DFT results

Cu_5 cluster on α-cristobalite SiO2(101) (4.9 NH2/nm²), lowest-energy structure found, unreacted with the surface / PBEsol (remark: the same calculation in r2SCAN+rVV10 missed its lab check; may include a change of the surface itself; the surface is metastable, as it has a lower form) / binding energy per atom against isolated adatoms (positive if bound) 1.33 eV / energy to detach one atom as an isolated adatom 1.59 eV / energy per atom relative to the bulk metal 1.69 eV / binding energy per atom against free atoms (positive if bound) 2.38 eV / energy to split into adsorbed clusters of 3 and 2 atoms 1.54 eV
AlN (wurtzite), Gd content 33.3% of cation sites, fully relaxed, single Al32Gd16N48 SQS / r2SCAN / static permittivity perpendicular to c (at fixed strain) 10.87 / static permittivity along c (at fixed strain) 13.88
low-density amorphous InGaZnO4 (4.75 g/cm³), In atom (bonded to 6 O; 2.53 Å from the defect) at interstitial H (charge +1; as a hydroxyl; nearest metals In at 2.5 Å, In at 2.6 Å, In at 2.7 Å, Zn at 2.9 Å and Ga at 3.2 Å) / r2SCAN (remark: such values missed their lab check, which had only other elements; a learned potential made the glass) / quadrupole coupling C_Q of ¹¹⁵In 239 MHz / field-gradient asymmetry η 0.83
boron nitride [F-43m, cubic], boron interstitial, charge -1, atom: N with 3 B at 1.32 to 1.37 Å, 1.3 Å from the defect / r²SCAN ΔSCF (remark: such values missed their lab check) / core-level N 1s binding-energy shift (relative to the perfect crystal) -4.46 eV / initial-state part of the N 1s shift (relative to the perfect crystal) -4.81 eV / final-state (screening) part of the N 1s shift (relative to the perfect crystal) 0.35 eV
Be-doped polar orthorhombic HfO2 (Pca2₁) with Be on 6.25% of cation sites and charge-compensating vacancies on 3.12% of O sites, fully relaxed, single Hf30Be2O62 SQS / PBEsol (remark: not checked against measurements) / Hill bulk modulus 198 GPa / Hill shear modulus 93 GPa
gas-phase reaction Sn(tBu)Cl3 → SnCl3 + tBu / PBE0-D3(BJ) / bond dissociation enthalpy at 298 K 240.8 kJ/mol / reaction entropy at 298 K and 1 bar 204 J/(mol K)
interstitial O at the coincidence interface of NiAl(110) with bcc Ta(110), interfacial solute density of one atom per 0.70 nm², 2:3 surface cells in coincidence at 0°, tantalum layer strained by 0.1% and 0.1% / r2SCAN (remark: this method missed its lab check; an idealized interface, with no sites tried inside the Ta; the conductor would break within itself first) / Rice-Wang change in the work of separation per solute atom (negative if embrittling) (solute on the NiAl fracture surface) 1.16 eV / change in the work of separation per area (solute on the NiAl fracture surface) 0.27 J/m²
aqueous oxidation of the Si-Si bond of SiF-Si at a corner of a ten-atom cage cut from silicon and capped with H, as on a (111) face (a cluster model of silicon) by peracetic acid, multistep oxidation in 1 M etchant with 3 extra explicit solvent waters / ωB97M-V/C-PCM//B3LYP-D4 (remark: this method missed its lab check; the change with temperature is unreliable) / log10 of the Eyring rate per bond in s⁻¹ (80 °C, 1 mol/L of etchant) -4.6